Formula, Symmetry, Method, Remark, Result
Bi6MgO7(PO4)2, C2, DFT (r2SCAN), -, calculated least direct gap slope with log volume -2.65 eV; hydrostatic bulk modulus 53.0 GPa
PrC6N9, Cmcm, DFT (r2SCAN), 4f levels left out, calculated least direct gap slope with log volume -0.54 eV; hydrostatic bulk modulus 22.3 GPa
InBa3P3, Cmce, r2SCAN+rVV10, -, calculated least direct gap slope with log volume 1.00 eV; hydrostatic bulk modulus 44.0 GPa
TiCrIn2F8, P-1, r2SCAN+U+rVV10, -, calculated least direct gap slope with log volume 6.22 eV; log moment slope with log volume 0.01; hydrostatic bulk modulus 41.4 GPa
C14H8CdN4O4, P21/c, r2SCAN+rVV10, -, calculated least direct gap slope with log volume 1.69 eV; hydrostatic bulk modulus 23.1 GPa
GeVMoO6, Pc, r2SCAN+U, -, calculated least direct gap slope with log volume 0.21 eV; log moment slope with log volume 0.44; hydrostatic bulk modulus 242 GPa
Cs3BAs2, C2/c, r2SCAN+rVV10, -, calculated least direct gap slope with log volume -0.42 eV; hydrostatic bulk modulus 16.3 GPa
Nd2Be2SiO7, P-421m, DFT (r2SCAN), 4f levels left out, calculated least direct gap slope with log volume -1.28 eV; hydrostatic bulk modulus 166 GPa
NbTaCu3O8, P1, DFT (r2SCAN), -, calculated least direct gap slope with log volume 1.67 eV; log moment slope with log volume 0.12; hydrostatic bulk modulus 101 GPa
Mo3WS8, P-6m2, r2SCAN+rVV10, -, calculated least direct gap slope with log volume -1.22 eV; hydrostatic bulk modulus 40.8 GPa
GeIr2Se5, P2/m, r2SCAN+rVV10, -, calculated least direct gap slope with log volume 3.18 eV; hydrostatic bulk modulus 39.4 GPa
MoCa2O5, C2, DFT (r2SCAN), -, calculated least direct gap slope with log volume -1.61 eV; hydrostatic bulk modulus 77.5 GPa